{"compound": "wurtzite GaN", "space_group": "P63mc", "system": "Li on Ga's site next to interstitial H, charge +1, spin 1, about Cs symmetry, nucleus: N with 4 Ga at 1.94 to 1.96 Å, 3.0 Å from the atom with the most spin, mean of 2 alike", "method": "DD-PBE0 on HSE06 geometries", "isotropic hyperfine parameter A_iso of ¹⁴N [MHz]": 1.48, "axial part b of the ¹⁴N hyperfine interaction (A∥ = a_iso + 2b) [MHz]": 1.82, "CQ(¹⁴N) [MHz]": 0.43, "∫(ρ↑ − ρ↓) dV over the atom's Voronoi cell [electrons]": 0.065}
{"compound": "silicon", "space_group": "Fd-3m", "system": "Si_i at the core of the vacancy-type Frank partial dislocation, Burgers vector 1/3⟨111⟩, line along ⟨110⟩, fault plane (111), core structure: 5/7 ring, with every atom fourfold, one defect per 15.4 Å of line", "method": "r2SCAN", "remark": "not checked against measurements", "+2/+1 charge-state transition energy in the bulk crystal, away from the dislocation, referenced to the bulk valence band edge [eV]": 0.42, "+1/0 charge-state transition energy in the bulk crystal, away from the dislocation, referenced to the bulk valence band edge [eV]": 0.47}
{"compound": "gas-phase dissociation Mg(iPr)2 → Mg(iPr) + iPr", "method": "B2GP-PLYP-D3(BJ)//ωB97X-D3(BJ)", "remark": "not checked against measurements", "bond dissociation energy D_0 [eV]": 1.99}
{"compound": "unsupported (112) nanosheet comprising 8 cationic layers of t-HfO2 (P42/nmc)", "system": "indexed on a 3.6 × 3.6 × 5.2 Å cell, with 3 HCl taken up on each face per 36 Å² cell", "method": "one-shot HSE06 on r2SCAN+rVV10 orbitals and geometries", "remark": "this method missed its lab check; it may have no barrier to the lower form; sensitive to the arrangement of H; only metastable; the k-mesh can miss a band edge", "bulk-referenced ionization potential on the side with the higher vacuum level [eV]": 9.70, "ionization energy from the bulk VBM at the surface with the lower vacuum level [eV]": 9.55}
{"compound": "2×1-reconstructed Si(001) surface with its top layer of Ge, otherwise clean", "system": "reaction BCl* → B* + Cl* (decomposition of an adsorbed fragment; the group's Cl moves to a surface Ge atom that is two bonds from its site) bridging the two atoms of one dimer (Ge and Ge), 2.36 nm² cell", "method": "transition-state theory on r2SCAN+rVV10", "remark": "this method missed its lab check on barriers; a state with two lone dangling bonds may have a lower, spin-polarized form; the reference surface isn't in its lowest form", "log10 of the first-order rate constant for barrier crossing in 1/s at 400 °C": 1.5, "log10 of the first-order rate constant for barrier crossing in 1/s at 600 °C": 3.9, "log10 of the first-order rate constant for barrier crossing in 1/s at 800 °C": 5.5, "log10 of the first-order rate constant for barrier crossing in 1/s at 1000 °C": 6.5}
{"compound": "initially bare GaAs(110), after adsorbing 4.4 Cl per nm²", "system": "reaction 1/2 Cl2(g) → Cl(surface), 1.35 nm² cell", "method": "rev-vdW-DF2//r2SCAN+rVV10", "remark": "r2SCAN+rVV10 missed its lab check on metals; a rebuilt layer, which a real surface needn't reach", "coverage-averaged reaction energy, 3.0 nm⁻² → this coverage [eV]": -1.54}
{"compound": "nickel monosilicide", "space_group": "Pnma", "system": "off-center C_Ni paired with off-center O_Ni, MnP type structure, 96-site supercell, 2.59 Å apart, on lattice sites 3.85 Å apart, sharing 2 host neighbours, C beside 4 Si and 1 Ni, O beside 3 Si", "method": "PBEsol on rescaled r2SCAN geometries", "remark": "not checked against measurements; may include binding to the vacancies beside the guests; the interaction reaches far, so further shells and periodic images may matter", "binding energy of the complex (positive if association is favoured) [eV]": 0.078}
{"compound": "α-cristobalite SiO2(101) with 4.9 single silanols per nm²", "system": "band of the bend of OH bonded to Hf and Si (one mode per cell) at the reacting site after the step O-H* + Hf(NEt2)4 → O-Hf(NEt2)3* + HNEt2, 1.6 nm² cell", "method": "rev-vdW-DF2", "remark": "not checked against measurements; the product may have lower forms", "out-of-plane IR intensity per cell [km/mol]": 11}
{"compound": "niobium", "space_group": "Im-3m", "system": "freestanding 1.82-nm-thick (111)-oriented thin film, 19 atomic layers, 300 K, current along [1-21]", "method": "PBEsol on rescaled r2SCAN geometries", "remark": "not checked against measurements; functionals differ widely on its moments", "ballistic electrical conductance per unit transverse length [G₀/nm]": 15.2, "ballistic electrical conductance divided by cross-section area [×10¹⁵ S/m²]": 0.652, "per-area ballistic conductance ratio (G/A)/(G/A)_bulk": 0.339, "conductivity relative to bulk at the same constant relaxation time": 0.140}
{"compound": "RhAl", "space_group": "Pm-3m", "system": "in shear on (110) along [001], other stresses relaxed", "method": "RPBE", "remark": "not checked against measurements; in r2SCAN an instability sets in before the peak", "engineering shear strain γm corresponding to the stress maximum [%]": 28}
{"compound": "a-Al2O3-coated a-InGaZnO4", "system": "O atom (bonded to 1 Ga at 1.97 Å, 1 Zn at 2.09 Å and 2 In at 2.11 to 2.45 Å; 1.2 Å from the defect's centre; 6.8 Å into the amorphous InGaZnO4 from the other interface) at an O vacancy (charge +2; 6.4 Å into the amorphous InGaZnO4 from the interface) in a stack", "method": "PBEsol ΔSCF on HSE06 geometries", "remark": "atoms' shifts narrowly missed their lab check; one small model of the interface; includes a wider rearrangement of the stack; atoms move off their sites; the defect has rebonded away from its first site", "O 1s core-level shift (CLS) referenced to the same atom in the defect-free cell [eV]": 1.04, "initial-state part of the defect-induced O 1s BE shift (same atom, with vs. without the defect) [eV]": 1.24, "ΔEB^final(O 1s), screening term only, vs. the same atom without the defect [eV]": -0.20}
{"compound": "interstitial O near the interface of amorphous ZrO2 on amorphous Al2O3", "system": "5.3 Å into the amorphous ZrO2 from interface 1, bonded to 3 Zr at charge +2, bonded to 3 Zr at charge -2", "method": "HISS", "remark": "one site in one model; not converged with the cell's size; its depth differs with its charge; the same calculation in HSE06 missed its lab check", "effective electron correlation energy, U_eff, of the defect in charge state -1 [eV]": -1.36}
{"compound": "EtCpH adsorbed on Al-terminated NiAl(100)", "system": "EtCpH: 1-ethylcyclopentadiene", "method": "r2SCAN+rVV10//rev-vdW-DF2", "remark": "the same calculation in rev-vdW-DF2 missed its lab check on binding energies", "ΔG of adsorption at 200 °C and a pressure of 10 Pa, harmonic adsorbate model [eV]": -1.36, "ΔG of adsorption at 300 °C and a pressure of 10 Pa, harmonic adsorbate model [eV]": -1.05, "ΔG of adsorption at 400 °C and a pressure of 10 Pa, harmonic adsorbate model [eV]": -0.74}
{"compound": "a regular Ge-Ge bond with added O near the interface of nitrided GeO2 on Ge(001)", "system": "1.1 Å into the Ge from interface 2", "method": "HISS", "remark": "one site in one model; shallow levels aren't counted; the defect moves or rebonds away from this site", "single stable charge state over the full range of EF in the Ge gap [e]": 0.00}
{"compound": "polar orthorhombic (Pca21) Hf0.25Zr0.75O2 with Ti on 6.25% of the cation sites", "system": "stress-free, one quasi-random Zr23Hf7Ti2O64 cell", "method": "r2SCAN+rVV10", "remark": "not checked against measurements", "a [Å]": 5.254, "lattice constant b [Å]": 5.031, "cell parameter c [Å]": 5.059}
{"compound": "NH2 adsorbed at bare 4H-SiC (11-20)", "system": "coverage 0.93 per nm², intact", "method": "r2SCAN+rVV10", "remark": "this method missed its lab check", "Ead (negative values indicate attraction to the surface) [eV]": -3.45}
{"compound": "indium zinc oxide (amorphous, 2 In per 1 Zn)", "system": "Zn atom (bonded to 3 O; to 4 O without the defect; 2.43 Å from the defect) at interstitial H (charge -1; as a hydroxyl; nearest metals Zn at 2.4 Å, Zn at 2.6 Å, In at 2.7 Å, In at 2.8 Å and In at 2.8 Å)", "method": "r2SCAN", "remark": "such values missed their lab check; a learned potential made the glass; it may ionize in a larger cell; metals trap two of the electrons, and in HSE06 such forms are almost never as stable as charge +1; the sign means little, as η is near 1", "⁶⁷Zn quadrupole coupling constant (C_Q) [MHz]": 12.7, "quadrupole asymmetry parameter η": 0.97}
{"compound": "Mg3CdTe4", "space_group": "P-43m", "system": "Sb dopant on a Te site, an ordered alloy", "method": "DD-RSH-CAM", "remark": "spin-orbit coupling matters here, and is left out; this method missed its lab check", "(1+/0) level relative to the valence band maximum [eV]": 0.85, "(1+/0) level's depth below the conduction band minimum [eV]": 2.50, "(0/1-) level relative to the valence band maximum [eV]": 1.22, "(0/1-) level's depth below the conduction band minimum [eV]": 2.13}
{"compound": "oxygen interstitial close to the amorphous Al2O3/amorphous InGa3Zn2O8 interface", "system": "6.9 Å into the amorphous InGa3Zn2O8 from interface 2, bonded to 2 O at charge +2, bonded to 1 Ga + 2 In at charge -2", "method": "r2SCAN", "remark": "one site in one model; includes a wider rearrangement of the stack; the defect moves or rebonds away from this site; its depth differs with its charge; the same calculation in HSE06 missed its lab check", "E(0/-2) − EV, with EV of amorphous InGa3Zn2O8 [eV]": 0.66}
{"compound": "tantalum arsenide", "space_group": "I41md", "system": "freestanding 1.17-nm-thick (001)-oriented thin film, 8 atomic layers, unlike faces with the top one Ta-terminated, with 8.4 F atoms/nm² adsorbed in an ordered layer on the top face, 300 K, current along the more conductive in-plane <100> axis", "method": "r2SCAN", "remark": "not checked against measurements; for the clean film: a lower magnetic state may have been missed; for the clean film: magnetic here, unlike the bulk, perhaps spuriously", "fraction of the adsorbate-free film's ballistic conductance along the same lattice direction": 1.46}
{"compound": "rutile tin dioxide", "system": "Zn dopant on a Sn site neighboring a N dopant on an O site, charge +2, spin 1/2, about C1 symmetry, nucleus: Sn with 6 O at 2.03 to 2.21 Å, 3.06 Å from the atom with the most spin", "method": "PBEsol on HSE06 geometries", "remark": "the isotropic part lacks core polarization", "a_iso(¹¹⁹Sn) [MHz]": -424, "anisotropic part (A∥ − a)/2 of the ¹¹⁹Sn hyperfine interaction [MHz]": -14.5}
{"compound": "hexagonal lanthanum oxide", "space_group": "P-3m1", "system": "Ge dopant on a La site neighboring a Ge dopant on a La site, in its lowest form at each charge", "method": "DD-r2SCAN", "remark": "not checked against measurements", "minimum eigenvalue of the elastic dipole tensor P(q = -2), electron chemical potential at the VBM (positive for a defect that expands the host) [eV]": 1.1, "intermediate principal value of the force dipole tensor (elastic dipole, positive for dilation of the crystal) in the -2 charge state, EF at the valence band top [eV]": 8.0, "P1 in the -2 charge state for EF = Ev (elastic dipole principal values ordered P1 ≥ P2 ≥ P3, positive for dilatation of the crystal) [eV]": 14.3}
{"compound": "β-gallium oxide", "system": "Ge dopant on a Ga site neighboring an Al dopant on a Ga site, charge +1, on the Ga site with 6 O at 1.94 to 2.07 Å and the Ga site with 4 O at 1.84 to 1.87 Å, atom: O with 1 Ge at 1.77 Å, 1 Al at 1.96 Å and 1 Ga at 2.03 Å, 1.8 Å from the defect", "method": "r2SCAN ΔSCF", "remark": "such values missed their lab check", "oxygen 1s core-electron binding energy minus its value at the same site in the defect-free lattice [eV]": 1.08, "O 1s binding energy minus its site-averaged value in the defect-free lattice [eV]": 0.86, "initial-state contribution to the O 1s core-level shift relative to the same site in the perfect crystal [eV]": 0.95, "final-state contribution to the O 1s core-level shift relative to the same site in the perfect crystal [eV]": 0.13}
{"compound": "metal-ferroelectric-metal stack of (111)-oriented Pca2_1 Hf0.5Zr0.5O2 and Pt(111) electrodes at zero bias", "system": "6 cation planes thick, ordered alloy, fcc Pt strained to fit the film, abrupt single-domain model, polarization counted from cubic fluorite, polarized from bottom to top, with one O vacancy just under cation plane 2 from the bottom (by its place in the cubic fluorite), on a site that is threefold in the bulk, one per 45 Å², neutral cell", "method": "r2SCAN+rVV10", "remark": "not checked against measurements; an electrode reconstructed; the defect may be spread over several sites", "defect-induced Bader electron gain of the bottom electrode's own atoms": 0.91, "excess Bader electron count due to the defect, summed over the top electrode's own atoms": 0.03}